Simulation summary

an unsupported 6-cation-layer HfO$_2$ (001) slab cleaved from the tetragonal P42/nmc phase (top and bottom surfaces each with 2 H$_2$O added per 25 Å², Miller indices of the 3.6 × 3.6 × 5.2 Å cell) was studied in LDA on r²SCAN+rVV10 geometries (remark: not checked against measurements; the film left that phase as it relaxed, and what it became depends on the search; sensitive to the arrangement of H), where its magnitude of the vacuum potential step across the slab equals 0.83 eV. a free-standing (100) film of 6 cation layers cut from monoclinic (P21/c) Hf0.5Zr0.5O2 (Hf and Zr in alternate planes, with 2 HCl taken up on each face per 27 Å² cell) was studied in LDA on r²SCAN+rVV10 geometries (remark: not checked against measurements; sensitive to the arrangement of H), where its magnitude of the vacuum potential step across the slab equals 0.00 eV. Within PBEsol on r²SCAN+rVV10 geometries, a free-standing (110) film of 8 cation layers cut from monoclinic (P21/c) ZrO2 (with 3 HF taken up on each face per 39 Å² cell) (remark: not checked against measurements; sensitive to the arrangement of H) is found to have a magnitude of the vacuum potential step across the slab of 0.00 eV.